DFT results

| formula | case | method | remark | result |
|---|---|---|---|---|
| freestanding nanosheet of polar Pmn2_1-phase HfO2 with (011) faces and 5 cation layers | indexed on a 3.4 × 5.1 × 3.8 Å cell, with 1 × (OH⁻ added on the positive face and H⁺ added on the negative face) per 43 Å² cell, faces named by its polarization as cut | r2SCAN+rVV10 | not checked against measurements; the film left that phase as it relaxed, and what it became depends on the search | mean bond length of O bound to 3 cations (at the polarization's negative face) 2.15 Å; mean Bader charge of O bound to 3 cations (at the polarization's negative face) -1.31 e; mean bond length of O bound to 4 cations (at the polarization's negative face) 2.19 Å; mean Bader charge of O bound to 4 cations (at the polarization's negative face) -1.34 e; mean bond length of OH bound to 2 cations (at the polarization's negative face) 2.15 Å; mean Bader charge of OH bound to 2 cations (at the polarization's negative face) -0.68 e |
| freestanding (111)-oriented Hf0.5Zr0.5O2 thin film 2 cation layers thick, cut from the ferroelectric orthorhombic Pca2_1 phase | polar c axis, alternating Hf/Zr planes, 4 × (O → 2 F) per 45 Å² surface cell on each side | r2SCAN+rVV10 | not checked against measurements; it may have no barrier to the lower form; only metastable | mean bond length of O bound to 3 cations (at the polarization's negative face) 2.07 Å; mean Bader charge of O bound to 3 cations (at the polarization's negative face) -1.28 e; mean bond length of O bound to 4 cations (at the polarization's negative face) 2.21 Å; mean Bader charge of O bound to 4 cations (at the polarization's negative face) -1.32 e |